PBEsol run on Ta₂V₂GeSi (space group P4mm, #99), substitutional Sb impurity at the Ge site (Sb_Ge), 1 out of 4 finished: mean density of states in a window of roughly ±0.4 eV centred on EF = 0.620 states/eV per atom
SCAN+rVV10 run on ZrIrAs(101̄0) surface (space group P6̄2m, #189), film thickness 22.7 Å (remark: doubtful: it includes the strain energy of another functional's geometry) finished: E_surf = 2.09 J/m^2
PBEsol run on SrAgBiSe3 (space group P21/m), (010) surface, 6.3 Å film finished: E_surf = 0.62 J/m^2
vdW-DF3-opt1 run on BaPt₃(101̄0) surface (space group R3̄m, #166), film thickness 7.9 Å (remark: doubtful) finished: mean density of states in a window of roughly ±0.2 eV centred on EF = 0.824 states/eV per atom
r2SCAN run on TiSn3S6Se2 (space group R-3m) finished: strong-absorption edge at α = 10 × 10⁴ cm⁻¹ = 1.431 eV, reflectivity R(λ = 589 nm) = 29.10 %, index of refraction at 589 nm = 3.100, imaginary refractive index (589 nm) = 0.825, index of refraction at 193 nm = 2.108, imaginary refractive index (193 nm) = 2.183
SevenNet-0 (machine-learned potential) run on Zr₂AgZn₆ (space group P6/mmm, #191) finished: formation energy = -0.21 eV atom⁻¹
HSE06 run on TaRuCu (space group I4mm, #107), substitutional Mn impurity at the Ru site (Mn_Ru), 1 out of 9 finished: mean density of states in a window of roughly ±0.4 eV centred on EF = 0.137 states/eV per atom
r2SCAN+SOC run on YCu₄Ga₆ (space group P6̄m2, #187) finished: formation energy = -0.24 eV atom⁻¹
B1WC run on Sr₃AlO₄H (space group I4/mcm, #140), substitutional S impurity at the O site (S_O), 1 out of 16 finished: calculated largest spacing between adjacent energy levels near the Fermi level = 5.295 eV, calculated energy of the lowest unoccupied state relative to the highest occupied state = 5.295 eV
r2SCAN+D3(BJ)-ATM run on Cu3Zn (space group C2/m), neutral Cu-on-Zn antisite, 32-atom cell finished: mean density of states in a window of roughly ±0.4 eV centred on EF = 0.259 states/eV per atom
r2SCAN run on ZrIrPdAl (space group F-43m), neutral Al vacancy, 32-atom cell finished: mean density of states in a window of roughly ±0.4 eV centred on EF = 0.506 states/eV per atom
PBEsol run on Pd8Ni3Pt (space group P1) finished: net magnetic moment μ = 0.45 Bohr magnetons per atom
HSE06 run on RbGeSbBr6 (space group P312) (remark: doubtful: it includes the strain energy of another functional's geometry) finished: formation energy = -0.96 eV atom⁻¹
r2SCAN run on SrIrIn₂(001) surface (space group Cmcm, #63), film thickness 4.0 Å finished: mean density of states in a window of roughly ±0.2 eV centred on EF = 0.749 states/eV per atom
HISS run on VW₂Cr₃(110) surface (space group P4/mmm, #123), film thickness 8.4 Å finished: calculated bandgap energy = 0.00 eV
LDA run on NiCu, (001) slab, roughly 12 Å in thickness, outermost Cu sites occupied by Ag finished: work function Φ = 5.20 eV